PBEsol run on H/Si(100)-(2×1) at 1 ML coverage (one H on each dimerized Si), band of the Si-H stretch of SiH bonded to three Si (3 modes per cell) at the reacting site before the step Si-H* + Hf(NEtMe)4 → Si-Hf(NEtMe)3* + HNEtMe, 1.2 nm² cell finished: average length of the bonds undergoing the stretching vibration = 1.506 Å
r2SCAN run on junction of two Si-terminated CaF2-type CoSi2(111) electrodes separated by a layer of S with an areal density of 8.2 atoms nm⁻², listed from the bottom up, close-packed rows parallel, the two leads aligned (remark: an idealized interface) finished: q_Bader(S), interlayer average = -1.18 e, d_min(S-Si) = 2.21 Å, d_min(S-Co) = 2.34 Å
transition-state theory on ωB97M-V//r²SCAN+rVV10 run on methylated a-SiO2 slab modeling SiOCH, bearing 2.8 Si-CH3 groups and 1.4 OH groups per nm², (2,4-dimethylpentadienyl)(ethylcyclopentadienyl)ruthenium adsorbed, 1.45 nm² cell, gas at 10 Pa (remark: not checked against measurements; one patch of a glass that a learned potential made; the slab may have a lower form) finished: log10 of the equilibrium fractional coverage by the intact molecule at 250 °C, ignoring reactions = -4.8
one-shot HSE06 on r²SCAN+rVV10 orbitals and geometries run on freestanding (001)-oriented monoclinic Hf0.5Zr0.5O2 (P21/c) thin film with a thickness of 6 cation layers, Hf and Zr in alternate planes, at +3% biaxial strain, bare (remark: this method missed its lab check; the k-mesh can miss a band edge) finished: IP (bulk VBM, average of both sides) = 8.20 eV
r²SCAN+rVV10 run on a-Si3N4 with an areal density of 4.3 per nm² for NH2 and 4.3 per nm² for NH, reaction N-H* + SiPh(OMe)3 → N-SiPh(OMe)2* + MeOH (SiPh(OMe)3 = trimethoxy(phenyl)silane), 1.16 nm² cell (remark: this method missed its lab check on barriers; its edge-sharing tetrahedra may be unusually reactive; one patch of a glass that a learned potential made; the slab has a lower form) finished: transition-state energy relative to the separated reactants = 0.33 eV
HSE06 at r²SCAN's lattice run on wurtzite aluminum nitride, Mg-for-Al substitution paired with a Be-for-Al substitution, charge 0, C1 symmetry finished: interatomic distance d_Be–N from the defect Be, averaged over 3 adjacent N atoms = 1.691 Å
r2SCAN run on NiSi (nickel monosilicide) [Pnma], Fe impurity, rich limits set by the pure elements or spontaneous vacancies, ignoring other compounds (remark: this method missed its lab check; this route is in doubt) finished: equilibrium activation energy Q for diffusion via Ni vacancies in the Ni-rich limit, measured from its lowest-energy site = 4.50 eV, equilibrium activation energy Q for diffusion via Ni vacancies in the Si-rich limit, measured from its lowest-energy site = 3.55 eV
r²SCAN+rVV10 run on a-SiOₓ (x = 1.5, Si44O66 model), reaction Si-O + HF → Si-F + H-O of one molecule with one Si-O bond, at one 1.63 Å bond picked as typical, with the attacked Si bonded to 3 O and 1 Si, and the leaving O to 2 Si at an angle of 137° to the bond, before the molecule comes (remark: the glass is a bond-switching model) finished: partial charge of the attacked silicon from Bader analysis = 2.35 e, q_Bader(leaving O) = -1.64 e
LC-ωPBE-D3(BJ)/SMD//B3LYP-D4 with no outer waters run on aqueous conversion of [CoF(H2O)5]²⁺ (octahedral, singlet) to [CoF(H2O)5]²⁺ (octahedral, quintet) (remark: not checked against measurements) finished: standard Gibbs free energy change at 25 °C = 13.5 kJ/mol
optB88-vdW//rev-vdW-DF2 run on the reaction MoOCl4* → MoCl4* + O* on Si-terminated hexagonal MoSi2(10-11) (remark: the same calculation in rev-vdW-DF2 missed its lab check; it probably has a faster way to split; only an estimate, as no saddle converged; further bonds break past the saddle) finished: forward barrier E_a,fwd, referenced to the adsorbed reactant = 0.69 eV, E_a,app (from the gas-phase reactant) = -2.58 eV
r2SCAN run on amorphous InGaZnO4 (a-InGaZnO4), O atom (bonded to 1 In, 1 Ga and 1 Zn; to 1 Ga and 2 Zn without the defect; 3.00 Å from the defect) at an O vacancy holding one H (charge +1; as H on metal; the missing O was bonded to 1 Ga and 2 Zn; nearest metals Zn at 1.9 Å, Zn at 2.1 Å, Ga at 2.1 Å, Zn at 2.8 Å and In at 3.3 Å) (remark: not checked against measurements; a learned potential made the glass; includes a lasting rearrangement of the glass; without the cell's charged background, about 0.2 eV higher per unit of positive charge; with the core hole its sign may differ) finished: initial-state O 1s binding energy relative to the average for oxygen in the defect-free film = -0.42 eV, defect-induced initial-state shift in the O 1s binding energy of the same atom = -0.01 eV
PBEsol + dilute-defect thermodynamics run on Ni2Al3 [P-3m1], native Ni interstitial (remark: not checked against measurements) finished: E_f,eff (low T, stoichiometric composition) = 0.57 eV
rev-vdW-DF2 run on reaction Al(CH3CH(CH2)CH3)2(iPr-amd)* → Al(CH3CH(CH2)CH3)(iPr-amd)* + CH3CH(CH2)CH3* on Al/Ni-terminated NiAl(110), iPr-amd: N,N'-diisopropylacetamidinate finished: Al-C bond length in the transition state (breaking bond) = 2.76 Å, ν‡ (magnitude of the imaginary frequency, fixed slab) = 61 cm^-1, net Bader charge of the adsorbate at the transition state = -0.17 e, zero-point energy correction to the forward activation energy = 0.01 eV
r²SCAN+rVV10 run on a free-standing (111) film of 8 cation layers cut from polar orthorhombic (Pca21) HfO2, polar axis c, with 4 H2O taken up on each face and 1 × (H⁺ taken off on the positive face and H⁺ added on the negative face) per 45 Å² cell (remark: not checked against measurements) finished: (d_1,2 − d_bulk)/d_bulk for cation planes numbered from the +P face = 0.1 %, (d_2,3 − d_bulk)/d_bulk for cation planes numbered from the +P face = 0.0 %, (d_3,4 − d_bulk)/d_bulk for cation planes numbered from the +P face = 0.0 %, (d_4,5 − d_bulk)/d_bulk for cation planes numbered from the +P face = 0.0 %, (d_5,6 − d_bulk)/d_bulk for cation planes numbered from the +P face = 0.0 %, (d_6,7 − d_bulk)/d_bulk for cation planes numbered from the +P face = 0.0 %
rev-vdW-DF2//r²SCAN+rVV10 run on Ru(10-10) slab, initially bare, with O surface coverage of 13.1 atoms per square nanometre, reaction 1/2 O2(g) → O(surface), 0.92 nm² cell (remark: r2SCAN+rVV10 missed its lab check; r2SCAN+rVV10's magnetism here may be an artefact) finished: mean energy change of the reaction on going from zero to this coverage = -2.39 eV, interval-averaged reaction energy (coverage from 8.7/nm² to the current coverage) = -1.66 eV
RPBE//rev-vdW-DF2 run on conversion of adsorbed CH3 and adsorbed oxygen into adsorbed CH2 and adsorbed OH on Rh(111) (remark: not checked against measurements) finished: surface reaction energy ΔE, each adsorbate in its own cell = 0.16 eV
r²SCAN-D4/SMD//B3LYP-D4 run on joint attack of aqueous HF and H3O⁺ on cluster-modeled low-k organosilicate (Si(OSiH3)2(CH3)-OSiH3) with Si-O bond rupture, 3 further explicit waters, etchant at 1 mol/L, its parts already together, direct path with no adduct (remark: this method missed its lab check) finished: relative Gibbs energy of the pre-reactive complex (25 °C, separated reactants as zero) = 31.1 kJ/mol, ΔG(TS) vs. isolated reactants at 25 °C (Si–F formation, Si–O scission, 3 H transfers) = 82.5 kJ/mol, G(product complex) − G(separated reactants) at 25 °C = 26.5 kJ/mol
ωB97M-V//ωB97X-D3(BJ) run on dissociative (e,2e) reaction of gas-phase ZnS leading to S⁺ and atomic Zn (remark: not checked against measurements) finished: thermodynamic threshold (T = 0 K) = 11.71 eV
HSE06 run on H interstitial near the Si3N4–Si(001) interface, 0.2 Å into the Si from interface 2, bonded to 1 N at charge +1, bonded to 1 Si at charge -1 (remark: one site in one model; one charge is only metastable; includes a wider rearrangement of the stack; its depth differs with its charge; this method missed its lab check) finished: trap energy E_T − E_V for the +1/0 transition, referenced to the Si valence band = 3.34 eV, trap depth below the Si conduction band, +1/0 transition = -2.22 eV, (+1/0) charge transition level above the a-Si3N4 VBM = 4.78 eV, conduction band minimum of amorphous Si3N4 minus the (+1/0) charge transition level = -0.33 eV, trap energy E_T − E_V for the +1/-1 transition, referenced to the Si valence band = 1.67 eV, trap depth below the Si conduction band, +1/-1 transition = -0.54 eV
optB88-vdW//rev-vdW-DF2 run on W(CO)* ⟶ W* + CO* dissociation on the Si-terminated (112) facet of WSi2 (tetragonal phase) (remark: this method puts whole depositions too far uphill) finished: surface reaction energy ΔE, each adsorbate in its own cell = 1.31 eV
RPBE//rev-vdW-DF2 run on reaction MoH2Cp2* → MoHCp2* + H* on Mo(110) precovered with 1.1 (Cp) per nm², 1.75 nm² cell (remark: it may split as it lands; the barrier may be far too high, as the path may not begin at the reactant's lowest pose; only an estimate, as no saddle converged) finished: forward barrier E_a,fwd, referenced to the adsorbed reactant = 0.20 eV
PBEsol on r²SCAN geometries run on InAs (indium arsenide) [P6_3mc], shear displacement of 1/3[-12-10] across the (10-10) slip plane, between atomic planes 1.24 Å apart, between its closer planes (remark: not checked against measurements) finished: γ_us (normal and lateral relaxation) = 1362 mJ/m²
rev-vdW-DF2 run on solid Zr(C12H20N)(C7H7) (C12H20N has SMILES CC(C)(C)c1ccc(C(C)(C)C)[n-]1, C7H7 has SMILES C1=CC=C[CH-]C=C1), molecular crystal, space group P21/c, 4 formula units per primitive cell finished: mean r(Zr–N) = 2.381 Å, mean r(Zr–C) = 2.411 Å, shortest intermolecular d(H···H) = 2.16 Å, smallest intermolecular C–H separation = 2.73 Å, shortest intermolecular d(C···C) = 3.43 Å, smallest intermolecular Zr–C separation = 4.36 Å
scalar-relativistic r²SCAN run on an isolated pair of neutral Si and Br atoms, lowest electronic state found, positive if the Br end is positive finished: μ(R = 0.5 Å) = 1.05 D, μ(R = 0.6 Å) = 1.78 D, μ(R = 0.7 Å) = 2.69 D, μ(R = 0.8 Å) = 3.58 D, μ(R = 0.9 Å) = 3.68 D, μ(R = 1 Å) = 3.61 D